Computed values

GW (G0W0 from r²SCAN) predicts that LiSr2ReO6 [I4/m] has a QP weight at the VBM of 0.73 and a quasiparticle renormalization factor Z at the CBM of 0.78. GW (G0W0 from r²SCAN) gives Cd2K2O3 [P21/c] a QP weight at the VBM of 0.72, a quasiparticle renormalization factor Z at the CBM of 0.80, a computed energy gap including spin-orbit interaction of 2.15 eV and a computed SOC-corrected minimum direct gap of 2.15 eV. GW (G0W0 from r²SCAN) predicts that LiYb2Cl5 [C2/c] has a QP weight at the VBM of 0.61 and a quasiparticle renormalization factor Z at the CBM of 0.83. GW (G0W0 from r²SCAN) predicts that CaLa2S4 [I-42d] has a QP weight at the VBM of 0.77 and a quasiparticle renormalization factor Z at the CBM of 0.79. GW (G0W0 from r²SCAN) gives kiddcreekite Cu6S8SnW a QP weight at the VBM of 0.70 and a quasiparticle renormalization factor Z at the CBM of 0.75. GW (G0W0 from r²SCAN) predicts that Ag2BaSe4Sn [I222] has a QP weight at the VBM of 0.77 and a quasiparticle renormalization factor Z at the CBM of 0.79. GW (G0W0 from r²SCAN) predicts that CaCuSSe2Y [Cmcm] has a QP weight at the VBM of 0.73 and a quasiparticle renormalization factor Z at the CBM of 0.79. GW (G0W0 from r²SCAN) predicts that MgZn4O5 [P3m1] has a QP weight at the VBM of 0.76 and a quasiparticle renormalization factor Z at the CBM of 0.82. GW (G0W0 from r²SCAN) gives Y3CuSnS7 [P63] a QP weight at the VBM of 0.74 and a quasiparticle renormalization factor Z at the CBM of 0.79. GW (G0W0 from HSE06) gives CuHg2InS4 [Pmn21] a QP weight at the VBM of 0.72 and a quasiparticle renormalization factor Z at the CBM of 0.77. GW (G0W0 from r²SCAN) predicts that arsenopyrite-type RhP2 [P21/c] has a QP weight at the VBM of 0.77 and a quasiparticle renormalization factor Z at the CBM of 0.76. GW (G0W0 from HSE06) predicts that AgHg2InS4 [Cm] has a QP weight at the VBM of 0.75 and a quasiparticle renormalization factor Z at the CBM of 0.79. GW (G0W0 from HSE06) gives Cu2S2Se2SnZn [Fmm2] a QP weight at the VBM of 0.75 and a quasiparticle renormalization factor Z at the CBM of 0.79. GW (G0W0 from r²SCAN) gives AgGaSe3Zn [Cm] a QP weight at the VBM of 0.77 and a quasiparticle renormalization factor Z at the CBM of 0.80. GW (G0W0 from r²SCAN) predicts that lisiguangite (BiCuPtS3) has a QP weight at the VBM of 0.70 and a quasiparticle renormalization factor Z at the CBM of 0.76. GW (G0W0 from r²SCAN) predicts that 2H-CuInO2 has a QP weight at the VBM of 0.68 and a quasiparticle renormalization factor Z at the CBM of 0.76. GW (G0W0 from r²SCAN) gives BiLa3O6 [R-3] a QP weight at the VBM of 0.77 and a quasiparticle renormalization factor Z at the CBM of 0.81. GW (G0W0 from r²SCAN) gives La3YO6 [R-3] a QP weight at the VBM of 0.76 and a quasiparticle renormalization factor Z at the CBM of 0.83. GW (G0W0 from r²SCAN) gives Se2Th [Pnma] a QP weight at the VBM of 0.78 and a quasiparticle renormalization factor Z at the CBM of 0.79. GW (G0W0 from r²SCAN) predicts that tetragonal LaOF [P4/nmm] has a QP weight at the VBM of 0.77 and a quasiparticle renormalization factor Z at the CBM of 0.82. GW (G0W0 from r²SCAN) gives wurtzstannite Cu2GeHgS4 a QP weight at the VBM of 0.67 and a quasiparticle renormalization factor Z at the CBM of 0.73. GW (G0W0 from r²SCAN) gives ordered Cd0.125Zn0.875Se [F-43m] a QP weight at the VBM of 0.78, a quasiparticle renormalization factor Z at the CBM of 0.81 and a computed energy gap including spin-orbit interaction of 2.35 eV. GW (G0W0 from r²SCAN) predicts that H-type La2O7Si2 has a QP weight at the VBM of 0.78 and a quasiparticle renormalization factor Z at the CBM of 0.82. GW (G0W0 from r²SCAN) gives CuLaS2 [P21/c] a QP weight at the VBM of 0.72 and a quasiparticle renormalization factor Z at the CBM of 0.78.